DFT results

1. N_O in amorphous In-Ga-Zn-O (In:Ga:Zn = 1:1:2): r2SCAN (remark: a learned potential made the glass; not checked against measurements, and a related check on crystals missed; a single hole may be bound too weakly) standard deviation over sites of the effective correlation energy U 0.39 eV
2. N on O's site in amorphous In-Ga-Zn oxide (In:Ga:Zn = 5:1:3): HSE06 (relaxed in HSE06) (remark: a learned potential made the glass; not checked against measurements, and a related check on crystals missed) standard deviation over sites of the effective correlation energy U 0.64 eV
3. oxygen interstitial (O_i) in amorphous In-Zn oxide with In:Zn = 1:3: HSE06 (relaxed in HSE06) (remark: a learned potential made the glass; not checked against measurements, and a related check on crystals missed) standard deviation over sites of the effective correlation energy U 0.48 eV
4. N dopant at the O site of amorphous In-Zn-O with cation ratio In:Zn = 5:1: HISS (remark: a learned potential made the glass; not checked against measurements, and a related check on crystals missed; a single hole may be bound too weakly) standard deviation over sites of the effective correlation energy U 0.67 eV
5. N on O's site in amorphous In-Ga oxide (In:Ga = 2:1): HSE06 (relaxed in HSE06) (remark: a learned potential made the glass; not checked against measurements, and a related check on crystals missed) standard deviation over sites of the effective correlation energy U 0.62 eV
6. N on O's site in amorphous InGaZnO4 (cooled at 3 K/ps): r2SCAN (remark: a learned potential made the glass; not checked against measurements, and a related check on crystals missed; a single hole may be bound too weakly) standard deviation over sites of the effective correlation energy U 0.42 eV
7. N_O in amorphous In-Ga-Zn-O (In:Ga:Zn = 3:1:2): r2SCAN (remark: a learned potential made the glass; not checked against measurements, and a related check on crystals missed; a single hole may be bound too weakly) standard deviation over sites of the effective correlation energy U 0.75 eV
8. N_O in amorphous In-Ga-Zn-O (In:Ga:Zn = 5:1:6): HSE06 (remark: a learned potential made the glass; not checked against measurements, and a related check on crystals missed; a single hole may be bound too weakly) standard deviation over sites of the effective correlation energy U 0.52 eV
9. N on O's site in amorphous In-Ga-Zn oxide (In:Ga:Zn = 2:1:3): HISS (remark: a learned potential made the glass; not checked against measurements, and a related check on crystals missed; a single hole may be bound too weakly) standard deviation over sites of the effective correlation energy U 0.38 eV
10. N dopant at the O site of amorphous In-Zn-O with cation ratio In:Zn = 2:1: HISS (remark: a learned potential made the glass; not checked against measurements, and a related check on crystals missed; a single hole may be bound too weakly) standard deviation over sites of the effective correlation energy U 0.65 eV
11. N_O in amorphous In-Ga-Zn-O (In:Ga:Zn = 1:4:1): HISS (remark: a learned potential made the glass; not checked against measurements, and a related check on crystals missed; a single hole may be bound too weakly) standard deviation over sites of the effective correlation energy U 0.66 eV
12. N_O in amorphous In-Ga-Zn-O (In:Ga:Zn = 2:2:1): r2SCAN (remark: a learned potential made the glass; not checked against measurements, and a related check on crystals missed; a single hole may be bound too weakly) standard deviation over sites of the effective correlation energy U 0.59 eV
13. N_O in amorphous In-Ga-Zn-O (In:Ga:Zn = 1:3:2): r2SCAN (remark: a learned potential made the glass; not checked against measurements, and a related check on crystals missed; a single hole may be bound too weakly) standard deviation over sites of the effective correlation energy U 0.57 eV